Q: What does r2SCAN shifted to the HSE06 gap give for rhombohedral Ra2AcSbO6 [R-3]?
A: The index of refraction at 589 nm for light polarized perpendicular to the c-axis is 1.99 and the real part of the refractive index for E ∥ c at 589 nm is 1.98.

Q: What does r2SCAN give for tetragonal CaNi2SiAs [I4mm]?
A: The per-atom electron population of the occupied Ni(3d) states is 8.9, the DOS-weighted average of E − EF over occupied Ni 3d states is -2.17 eV, the per-atom electron population of the occupied Si(3p) states is 3.2, the DOS-weighted average of E − EF over occupied Si 3p states is -3.66 eV, the per-atom electron population of the occupied As(4s) states is 1.7 and the DOS-weighted average of E − EF over occupied As 4s states is -11.99 eV.

Task: estimate the HSE06 result for monoclinic ZnFe2(AsO4)2(OH)2 [P21/c].
Answer: calculated bandgap energy 4.2 eV

Q: What does r2SCAN give for La4Zn2O [I4/mmm]?
A: The real part of the dielectric function at 633 nm is -0.24 and the imaginary permittivity ε″ at 633 nm is 21.

Q: What does r2SCAN give for orthorhombic BaSrAgZn [Amm2]?
A: The density of states at the Fermi level is 0.79 per eV per atom.

Q: What does r2SCAN+U give for cubic SrAg3Mn4O12 [Im-3]?
A: The volume-normalised absorption cross-section of a small spherical particle in water over 400–700 nm is 14 μm²/μm³ and the volume-normalised absorption cross-section of a small spherical particle in water over 700–1350 nm is 15 μm²/μm³.

Task: estimate the r2SCAN result for monoclinic Mg2CuSi2 [C2/m].
Answer: average interband contribution to Im(ε) in the 800–2500 nm range 15

Q: What does r2SCAN give for tetragonal SrYIn [I4/mmm]?
A: The highest NQR transition frequency for In is 52.0 MHz.